Computed values

r2SCAN+rVV10 predicts that an I atom (bonded to Si; accepting an H bond from O; one of 3 alike) of intact adsorbed SiI4 on non-crystalline HfO2 carrying 6.7 OH per nm² of surface (coverage 0.84 per nm²) (remark: one small patch, and a learned potential made the glass; at best metastable, as a reacted form is lower) has a bond length I-Si of 2.69 Å, a hydrogen-bond length from H to its acceptor (accepted from O) of 2.88 Å and a height above the adsorbate-free surface's top heavy atom of 0.5 Å.